Calculated properties

Q: What does PBEsol give for VCoB3 (Cmcm) (crystal structure from r2SCAN, cell edges c, a, b in order of increasing length)?
A: The average carrier speed at the Fermi level is 3.49 ×10⁵ m/s.

Q: What does HSE06 give for TiNi2Cu (Pmmn) (at the r2SCAN equilibrium geometry, lattice constants ordered a < c < b)?
A: The average carrier speed at the Fermi level is 5.83 ×10⁵ m/s.

Q: What does r2SCAN give for tetragonal pentatantalum trisilicide (DFT-r2SCAN optimised crystal structure)?
A: The average carrier speed at the Fermi level is 5.63 ×10⁵ m/s.

Q: What does LAK give for LaPd2Ga3 (P6/mmm) (DFT-r2SCAN optimised crystal structure)?
A: The average carrier speed at the Fermi level is 8.23 ×10⁵ m/s.